First-principles data

We ran optB88-vdW//rev-vdW-DF2 on the surface reaction Al(C2H5)2(acac)(ads) → Al(C2H5)2(ads) + acac(ads) on Al/Sc-terminated Al3Sc(111) (acac: acetylacetonate) (remark: the same calculation in rev-vdW-DF2 missed its lab check; DFT didn't follow the whole path) and found that its reaction barrier measured from the adsorbed reactant is 0.44 eV and its energy of the activated complex relative to the reactant in the gas phase is -1.11 eV.
We ran r2SCAN on r2SCAN+rVV10 geometries on a C atom (in C5H7CuO2; bonded to O and 2 C; one of 2 alike) of the adsorbed product of the step Cu(acac)2 → Cu(acac)* + acac* on bare Ru(0001) surface (surface concentration Γ = 0.99 nm⁻²) (remark: the product may have lower forms) and found that its ground-state Bader charge of C is 0.88 e, its QTAIM charge of C in the presence of the core hole, including the hole's charge is -0.34 e, its screening electrons gained by the adsorbate with the core hole (Bader count, which overstates charge transfer) is 0.95 and its range of initial-state C 1s core-level shifts among like atoms (max − min) is 0.05 eV.
When the gas-phase reaction CoCp(CO)2 + Si(CH3)(OSiH3)3 → Co(CH3)(CO)2 + Si(OSiH3)3(cyclo[CHCHCHCHCH]) (second reactant: a molecular model of a methyl; surface modeled: a low-k organosilicate) is calculated with transition-state theory with Eckart tunneling on ωB97M-V//ωB97X-D3(BJ) (remark: not checked against measurements; needs a change of spin, so may be far slower), the base-10 logarithm of the probability of reaction per collision on the triplet surface at 100 °C in the high-pressure limit is -39.7, the base-10 logarithm of the probability of reaction per collision on the triplet surface at 200 °C in the high-pressure limit is -32.7, the base-10 logarithm of the probability of reaction per collision on the triplet surface at 300 °C in the high-pressure limit is -28.1 and the base-10 logarithm of the probability of reaction per collision on the triplet surface at 400 °C in the high-pressure limit is -24.8.
We ran DD-PBE0 on absorbed moisture (a single H2O, molecular or as two -OH groups) in InGaZnO4 quenched to the amorphous state at 3 K/ps (remark: a learned potential made the glass; not checked against measurements, and a related check on crystals missed) and found that its standard deviation over sites beside voids of the energy as two hydroxyls less that as the whole molecule is 0.45 eV.
When an O atom (bonded to 4 Ga at 1.89 to 2.22 Å) in amorphous Ga2O3 (sample 3, generated by quenching, no defect introduced) is calculated with HSE06 on r2SCAN geometries (remark: such values missed their lab check; a learned potential made the glass), the ¹⁷O quadrupole coupling C_Q (eQV_zz/h) is -2.58 MHz.
We ran PBEsol ΔSCF on r2SCAN+rVV10 geometries on a Mo atom (in C5MoO5; bonded to 5 C, and to 2 Ge of the surface) of reacted Mo(CO)6 (split into C5MoO5 (on Ge) and CO (on Ge)) on clean (100) surface of germanium with p(2×2) ordering of buckled dimers (surface concentration Γ = 0.78 nm⁻²) (remark: not checked against measurements; other products may be lower; less sure for a transition metal in a compound) and found that its core-level Mo 3d5/2 binding-energy shift (relative to Mo bonded to 6 C in gaseous hexacarbonylmolybdenum) is -1.88 eV.
When a short-circuited TiN(110)/Hf0.5Zr0.5O2(001)/TiN(110) capacitor with a ferroelectric Pca2_1 film (cation-ordered monodomain film of 8 cation layers, rocksalt TiN electrodes strained to the film lattice, sharp interfaces, P relative to cubic fluorite) is calculated with RPBE on r2SCAN+rVV10 geometries (remark: the same calculation in r2SCAN+rVV10 missed its lab check; includes any change in the interface's bonding), the change in the interfacial barrier EC − EF on ferroelectric switching (P away from minus toward the electrode) is 1.04 eV.
When the Cl-N pair (Cl on Cu's site and interstitial N) in Cu (Fm-3m) (108-site supercell) is calculated with RPBE on rescaled r2SCAN geometries (remark: not checked against measurements; only an order of magnitude, with no vibrational entropy), the log₁₀ K_pair at 100 °C (dilute-limit equilibrium ratio of pair concentration to the product of isolated-solute concentrations, all per host atom) is 4.4 and the log₁₀ K_pair at 400 °C (dilute-limit equilibrium ratio of pair concentration to the product of isolated-solute concentrations, all per host atom) is 2.9.